Computed values

transition-state theory with Eckart tunneling on CCSD(T)//ωB97X-D3(BJ) predicts that the gas-phase addition OsO4 + H2S → OsO3(OH)(SH) (remark: not checked against measurements; may be far slower at low pressure; its basis overbinds saddles with such heavy atoms, so the barrier is probably too low) has a log₁₀ of the rate coefficient in cm³ molecule⁻¹ s⁻¹ at 100 °C in the high-pressure limit of -28.5, a log₁₀ of the rate coefficient in cm³ molecule⁻¹ s⁻¹ at 200 °C in the high-pressure limit of -25.3, a log₁₀ of the rate coefficient in cm³ molecule⁻¹ s⁻¹ at 300 °C in the high-pressure limit of -23.1 and a log₁₀ of the rate coefficient in cm³ molecule⁻¹ s⁻¹ at 400 °C in the high-pressure limit of -21.5.

transition-state theory with Eckart tunneling on PBE0-D3(BJ)//ωB97X-D3(BJ) gives the gas-phase ligand exchange Ru(Me-amd)2(CO)2 + SiH2I2 → Ru(Me-amd)I(CO)2 + SiH2IN(C(CH3)(NCH3))(CH3) (Me-amd: N,N'-dimethylacetamidinate) (remark: not checked against measurements; overstated, as the saddle lies below the reactants) a log₁₀ of the rate coefficient in cm³ molecule⁻¹ s⁻¹ at 100 °C in the high-pressure limit of -16.5, a log₁₀ of the rate coefficient in cm³ molecule⁻¹ s⁻¹ at 200 °C in the high-pressure limit of -16.6, a log₁₀ of the rate coefficient in cm³ molecule⁻¹ s⁻¹ at 300 °C in the high-pressure limit of -16.7 and a log₁₀ of the rate coefficient in cm³ molecule⁻¹ s⁻¹ at 400 °C in the high-pressure limit of -16.7.

transition-state theory with Eckart tunneling on CCSD(T)//ωB97X-D3(BJ) predicts that the gas-phase reaction CuI + SiCl3 → Cu + SiCl3I (remark: not checked against measurements; overstated, as the saddle lies below the reactants; its basis overbinds saddles with such heavy atoms, so the barrier is probably too low) has a log₁₀ of the rate coefficient in cm³ molecule⁻¹ s⁻¹ at 100 °C in the high-pressure limit of -10.2, a log₁₀ of the rate coefficient in cm³ molecule⁻¹ s⁻¹ at 200 °C in the high-pressure limit of -11.0, a log₁₀ of the rate coefficient in cm³ molecule⁻¹ s⁻¹ at 300 °C in the high-pressure limit of -11.6 and a log₁₀ of the rate coefficient in cm³ molecule⁻¹ s⁻¹ at 400 °C in the high-pressure limit of -11.9.

transition-state theory with Eckart tunneling on r2SCAN-D4//ωB97X-D3(BJ) gives the protonolysis reaction MoOCl3F(g) + HF(g) → MoOCl2F2(g) + HCl(g) (remark: the same calculation in ωB97M-V missed its lab check on rates) a log₁₀ of the rate coefficient in cm³ molecule⁻¹ s⁻¹ at 100 °C in the high-pressure limit of -15.5, a log₁₀ of the rate coefficient in cm³ molecule⁻¹ s⁻¹ at 200 °C in the high-pressure limit of -15.0, a log₁₀ of the rate coefficient in cm³ molecule⁻¹ s⁻¹ at 300 °C in the high-pressure limit of -14.7 and a log₁₀ of the rate coefficient in cm³ molecule⁻¹ s⁻¹ at 400 °C in the high-pressure limit of -14.5.

transition-state theory with Eckart tunneling on ωB97M-V//ωB97X-D3(BJ) (ωB97X-V for some structures) predicts that the metathesis reaction RuHF4 + BH3 → RuH2F3 + BH2F in the gas phase (remark: not checked against measurements; in ωB97M-V at 300 °C it's limited by collisions, so only an upper bound; a lower saddle may exist; needs a change of spin, so may be far slower; overstated, as the saddle lies below the reactants; a path in another spin may be far faster) has a log10 k at 100 °C (quartet path, high-pressure limit, k in cm³ molecule⁻¹ s⁻¹) of -9.2, a log10 k at 200 °C (quartet path, high-pressure limit, k in cm³ molecule⁻¹ s⁻¹) of -9.2, a log10 k at 300 °C (quartet path, high-pressure limit, k in cm³ molecule⁻¹ s⁻¹) of -9.3 and a log10 k at 400 °C (quartet path, high-pressure limit, k in cm³ molecule⁻¹ s⁻¹) of -9.5.

transition-state theory with Eckart tunneling on r2SCAN-D4//ωB97X-D3(BJ) gives the gas-phase silylation Sc(acac)3 + SiH4 → Sc(SiH3)(acac)2 + Hacac (Hacac: acetylacetone (enol), acac: acetylacetonate) (remark: not checked against measurements) a log₁₀ of the rate coefficient in cm³ molecule⁻¹ s⁻¹ at 100 °C in the high-pressure limit of -42.8, a log₁₀ of the rate coefficient in cm³ molecule⁻¹ s⁻¹ at 200 °C in the high-pressure limit of -36.6, a log₁₀ of the rate coefficient in cm³ molecule⁻¹ s⁻¹ at 300 °C in the high-pressure limit of -32.6 and a log₁₀ of the rate coefficient in cm³ molecule⁻¹ s⁻¹ at 400 °C in the high-pressure limit of -29.7.

transition-state theory with Eckart tunneling on ωB97M-V//ωB97X-D3(BJ) gives the gas-phase abstraction Cu(Me-amd) + H → Cu(CH3NC(CH3)NCH2) + H2 (Me-amd: N,N'-dimethylacetamidinate) (remark: not checked against measurements; in ωB97M-V at 300 °C it's limited by collisions, so only an upper bound; overstated, as the saddle lies below the reactants) a log₁₀ of the rate coefficient in cm³ molecule⁻¹ s⁻¹ at 100 °C in the high-pressure limit of -8.7, a log₁₀ of the rate coefficient in cm³ molecule⁻¹ s⁻¹ at 200 °C in the high-pressure limit of -8.6, a log₁₀ of the rate coefficient in cm³ molecule⁻¹ s⁻¹ at 300 °C in the high-pressure limit of -8.6 and a log₁₀ of the rate coefficient in cm³ molecule⁻¹ s⁻¹ at 400 °C in the high-pressure limit of -8.5.

transition-state theory with Eckart tunneling on ωB97M-V//ωB97X-D3(BJ) predicts that the metathesis reaction WH2F4 + SiH4 → WH3F3 + SiH3F in the gas phase (remark: not checked against measurements; a structure keeps a stray imaginary mode) has a log₁₀ of the rate coefficient in cm³ molecule⁻¹ s⁻¹ at 100 °C in the high-pressure limit of -15.6, a log₁₀ of the rate coefficient in cm³ molecule⁻¹ s⁻¹ at 200 °C in the high-pressure limit of -15.1, a log₁₀ of the rate coefficient in cm³ molecule⁻¹ s⁻¹ at 300 °C in the high-pressure limit of -14.7 and a log₁₀ of the rate coefficient in cm³ molecule⁻¹ s⁻¹ at 400 °C in the high-pressure limit of -14.5.

transition-state theory with Eckart tunneling on PBE0-D3(BJ)//ωB97X-D3(BJ) predicts that the gas-phase protolysis RuOClF3 + HCl → RuOCl2F2 + HF (remark: the same calculation in ωB97M-V missed its lab check on rates) has a log₁₀ of the rate coefficient in cm³ molecule⁻¹ s⁻¹ at 100 °C in the high-pressure limit of -18.2, a log₁₀ of the rate coefficient in cm³ molecule⁻¹ s⁻¹ at 200 °C in the high-pressure limit of -17.2, a log₁₀ of the rate coefficient in cm³ molecule⁻¹ s⁻¹ at 300 °C in the high-pressure limit of -16.6 and a log₁₀ of the rate coefficient in cm³ molecule⁻¹ s⁻¹ at 400 °C in the high-pressure limit of -16.1.

transition-state theory with Eckart tunneling on PW6B95-D3(BJ)//ωB97X-D3(BJ) (ωB97X-V for some structures) predicts that the gas-phase reaction MoOCl4 + Si(OCH3)(OSiH3)3 → Mo(OSi(OSiH3)3)(CH3O)Cl4 (second reactant: a molecular model of a methoxy group; surface modeled: silica) (remark: not checked against measurements) has a log₁₀ of the rate coefficient in cm³ molecule⁻¹ s⁻¹ at 100 °C in the high-pressure limit of -24.9, a log₁₀ of the rate coefficient in cm³ molecule⁻¹ s⁻¹ at 200 °C in the high-pressure limit of -23.3, a log₁₀ of the rate coefficient in cm³ molecule⁻¹ s⁻¹ at 300 °C in the high-pressure limit of -22.3 and a log₁₀ of the rate coefficient in cm³ molecule⁻¹ s⁻¹ at 400 °C in the high-pressure limit of -21.5.

transition-state theory with Eckart tunneling on PBE0-D3(BJ)//ωB97X-D3(BJ) (ωB97X-V for some structures) predicts that the gas-phase ligand exchange Ru(acac)2(CO)2 + Al(CH3)2Cl → Ru(acac)Cl(CO)2 + Al(acac)(CH3)2 (acac: acetylacetonate) (remark: not checked against measurements; overstated, as the saddle lies below the reactants) has a log₁₀ of the rate coefficient in cm³ molecule⁻¹ s⁻¹ at 100 °C in the high-pressure limit of -10.8, a log₁₀ of the rate coefficient in cm³ molecule⁻¹ s⁻¹ at 200 °C in the high-pressure limit of -11.9, a log₁₀ of the rate coefficient in cm³ molecule⁻¹ s⁻¹ at 300 °C in the high-pressure limit of -12.5 and a log₁₀ of the rate coefficient in cm³ molecule⁻¹ s⁻¹ at 400 °C in the high-pressure limit of -13.0.

transition-state theory with Eckart tunneling on PBE0-D3(BJ)//ωB97X-D3(BJ) predicts that the metathesis reaction PtHCl(CO)2 + SiH4 → PtH2(CO)2 + SiH3Cl in the gas phase (remark: not checked against measurements) has a log₁₀ of the rate coefficient in cm³ molecule⁻¹ s⁻¹ at 100 °C in the high-pressure limit of -23.2, a log₁₀ of the rate coefficient in cm³ molecule⁻¹ s⁻¹ at 200 °C in the high-pressure limit of -21.0, a log₁₀ of the rate coefficient in cm³ molecule⁻¹ s⁻¹ at 300 °C in the high-pressure limit of -19.6 and a log₁₀ of the rate coefficient in cm³ molecule⁻¹ s⁻¹ at 400 °C in the high-pressure limit of -18.6.